Computed values

(11-20) ordered In₀.₅Ga₀.₅N surface in P3m1, 6.8 Å film
functional: PET-OMAD-S+D3(BJ) (machine-learned potential)
surface energy: 1.75 J/m²

CaCdF4 in R-3m, (11-20) surface, 5.7 Å film
functional: PBE+D4
surface energy: 0.72 J/m²

(11-20) CdSiN₂ surface in R3m, 6.3 Å film
functional: MACE-MPA-0 (machine-learned potential)
surface energy: 0.47 J/m²

(11-20) GaAlB₂N₄ surface in P3m1, 4.3 Å film
functional: AM05
remark: doubtful: it includes the strain energy of another functional's geometry
surface energy: 1.48 J/m²

Sr2TiSnO6 in I4/m, (100) surface, 5.6 Å film
functional: MACE-MPA-0 (machine-learned potential)
surface energy: 0.88 J/m²

(110) TiNbSi₄ surface in F222, 8.4 Å film
functional: DFT-LDA
remark: doubtful: it includes the strain energy of another functional's geometry
surface energy: 2.70 J/m²

WMo2 in Fmmm, (001) surface, 6.7 Å film
functional: LDA (VWN)
remark: doubtful: it includes the strain energy of another functional's geometry
surface energy: 3.36 J/m²

(100) Zn₆TeS₂Se₃ surface in C2, 17.9 Å film
functional: RPBE
remark: doubtful: it includes the strain energy of another functional's geometry
surface energy: 0.33 J/m²

zinc-blende AlAs in F-43m, (110) surface, 12.2 Å film
functional: DFT-LDA
surface energy: 0.91 J/m²

FeNiB2 in P21/m, (010) surface, 9.1 Å film
functional: r2SCAN meta-GGA
remark: doubtful
surface energy: 3.11 J/m²

(11-20) AlYO₃ surface in P3m1, 8.3 Å film
functional: MACE-MPA-0+D3(BJ) (machine-learned potential)
surface energy: 1.31 J/m²

D022 NbAl3 in I4/mmm, (100) surface, 3.8 Å film
functional: rVV10+SOC
remark: doubtful: it includes the strain energy of another functional's geometry
surface energy: 2.10 J/m²

löllingite (iron diarsenide), (100) face, 13.1 Å film
functional: DFT (PBEsol)
surface energy: 2.39 J/m²

(010) Nb₆AsP₅ surface in Imm2, 15.0 Å film
functional: SevenNet-l3i5 (machine-learned potential)
surface energy: 2.44 J/m²

hexagonal La2O3 in P-3m1, (0001) surface, 18.1 Å film
functional: DFT (PBE)
remark: doubtful: it includes the strain energy of another functional's geometry
surface energy: 0.59 J/m²

(101) CoNiSi₄ surface in P4/mmm, 6.2 Å film
functional: DFT (PBEsol)
surface energy: 1.49 J/m²

Al2PSb in R3m, (11-20) surface, 12.4 Å film
functional: r2SCAN meta-GGA
surface energy: 0.63 J/m²

(110) B2 W₀.₅Mo₀.₅ surface in Pm-3m, 8.9 Å film
functional: EAM (force field)
surface energy: 2.39 J/m²

(010) InGaAlP₃ surface in Imm2, 5.9 Å film
functional: r2SCAN meta-GGA
surface energy: 0.93 J/m²

(100) La₄BiSb surface in I4mm, 9.4 Å film
functional: DFT (PBE)
surface energy: 0.76 J/m²

(11-20) CaCd₂As₂ surface in P-3m1, 4.5 Å film
functional: PET-MAD-S 1.6 (machine-learned potential)
surface energy: 0.69 J/m²

NiAs-type SnCu in P63/mmc, (10-10) surface, 14.3 Å film
functional: DFT (PBEsol)
surface energy: 0.97 J/m²

(100) Co₂NiSi₆ surface in Immm, 3.8 Å film
functional: DFT (PBE)
surface energy: 1.52 J/m²

(001) Ni₃Sb₄ surface in C2/m, 15.7 Å film
functional: DFT (PBEsol)
surface energy: 0.63 J/m²